First-principles data

Within DFT (r2SCAN), gold at the nickel position (site 2 of 3) in orthorhombic AlNi5 [#65] (1 in 30) is found to have a density of states within about 0.4 eV of the Fermi level of 0.827 states/eV per atom, a spin polarisation near the Fermi level of -53.61 %, a net spin moment of the cell of 12.77 μB and a largest spin moment on one atom of 0.535 μB.

Bismuth at the antimony position (8-fold site) in tetragonal AlNb2Sb3 [#115] (1 in 24) was studied in DFT (r2SCAN), where its density of states within about 0.4 eV of the Fermi level equals 0.255 states/eV per atom.

Within DFT (r2SCAN), cobalt at the zinc position in hexagonal GaHf4N2Zn [#187] (1 in 4) is found to have a density of states within about 0.4 eV of the Fermi level of 0.376 states/eV per atom.

Within optB88-vdW, 4Hc-Se2Ta is found to have a density of states within about 0.4 eV of the Fermi level of 0.675 states/eV per atom.

Within DFT (LDA), cadmium at the titanium position in tetragonal AgTi2 [#139] (25% Cd) is found to have a density of states within about 0.4 eV of the Fermi level of 1.064 states/eV per atom.

Within DFT-PBEsol, platinum at the iron position in L12 FePd3 (1 in 8) is found to have a density of states within about 0.4 eV of the Fermi level of 1.011 states/eV per atom, a spin polarisation near the Fermi level of -41.28 %, a net spin moment of the cell of 30.52 μB and a largest spin moment on one atom of 3.348 μB.

rhombohedral GaNZr2 [#166] was studied in HSEsol, where its density of states within about 0.4 eV of the Fermi level equals 0.304 states/eV per atom.

Within MS0, trigonal Ga5PdSc3 [#157] is found to have a density of states within about 0.4 eV of the Fermi level of 0.268 states/eV per atom.

Molybdenum at the vanadium position (site 2 of 3) in trigonal Ba5O14V5 [#164] (1 in 5) was studied in DFT (LDA), where its density of states within about 0.4 eV of the Fermi level equals 0.408 states/eV per atom, its spin polarisation near the Fermi level equals 37.56 %, its net spin moment of the cell equals 3.595 μB and its largest spin moment on one atom equals 1.871 μB.

A neutral B interstitial in MgCu9In2 [C2/m] (36-atom cell) was studied in DFT-PBEsol (remark: doubtful: it relaxed to a cell whose proportions differ from the given one's by over 8%), where its density of states within about 0.4 eV of the Fermi level equals 0.346 states/eV per atom.

Cr substituting for Bi in Y2BiO2 [I4/mmm] (1 in 5) was studied in DFT-PBEsol, where its density of states within about 0.4 eV of the Fermi level equals 0.139 states/eV per atom, its spin polarisation near the Fermi level equals 31.91 %, its net spin moment of the cell equals 4.145 μB and its largest spin moment on one atom equals 4.394 μB.

Within DFT (r2SCAN), calcium at the tantalum position in tetragonal PdTa [#129] (1 in 16) is found to have a density of states within about 0.4 eV of the Fermi level of 0.458 states/eV per atom.

Within DFT-PBEsol, a neutral vacancy on the palladium sublattice (site 1 of 3) in tetragonal AuGa3Pd4Sr2 [#115] (30-atom cell) is found to have a density of states within about 0.4 eV of the Fermi level of 0.452 states/eV per atom.

Within DFT (r2SCAN), triclinic P2SbSe3Y6 [#2] is found to have a density of states within about 0.4 eV of the Fermi level of 0.313 states/eV per atom.

hexagonal AlC3Ti2W2 [#187] was studied in DFT-PBEsol, where its density of states within about 0.4 eV of the Fermi level equals 0.507 states/eV per atom.

Within TPSS, hexagonal Mo3NbSe8 [#187] is found to have a density of states within about 0.4 eV of the Fermi level of 0.233 states/eV per atom.

Arsenic at the silicon position in hexagonal C2SiTi2W [#194] (1 in 8) was studied in DFT (r2SCAN), where its density of states within about 0.4 eV of the Fermi level equals 0.436 states/eV per atom.

tetragonal MgRh4TiZn2 [#123] was studied in DFT-PBEsol, where its density of states within about 0.4 eV of the Fermi level equals 0.434 states/eV per atom.

Hf6MnAs2 [P-62m] was studied in MS-B86bl, where its density of states within about 0.4 eV of the Fermi level equals 0.732 states/eV per atom, its spin polarisation near the Fermi level equals -0.40 % and its largest spin moment on one atom equals 1.385 μB.

Within rVV10, a neutral vacancy on the sulfur sublattice (site 4 of 7) in monoclinic Mo3S7SeTi [#6] (24-atom cell) is found to have a density of states within about 0.4 eV of the Fermi level of 0.217 states/eV per atom.

Within DFT-PBEsol, Zn substituting for Ge (next to 2 Ge and 8 Hf) in Hf4MoGe3 [C2/c] (1 in 12) is found to have a density of states within about 0.4 eV of the Fermi level of 0.587 states/eV per atom.

Within DFT (r2SCAN), orthorhombic Ag4Ba2GeSn3 [#38] is found to have a density of states within about 0.4 eV of the Fermi level of 0.363 states/eV per atom, a shear modulus (Hill average) of 28.45 GPa, a Young's modulus (Hill average) of 73.10 GPa, an energy of mixing from BaAg2Sn2 and BaAg2Ge2 in the I4/mmm structure of -3.125 meV/atom, a Poisson's ratio (Hill average) of 0.285 and a longitudinal speed of sound in a polycrystal of 3.611 km/s.

Neutral boron at an interstitial site in orthorhombic MoN4W3 [#31] (32-atom cell) was studied in MS-B86bl, where its density of states within about 0.4 eV of the Fermi level equals 0.403 states/eV per atom.

monoclinic CoGe2Ni7Si2 [#6] was studied in WC, where its density of states within about 0.4 eV of the Fermi level equals 0.458 states/eV per atom.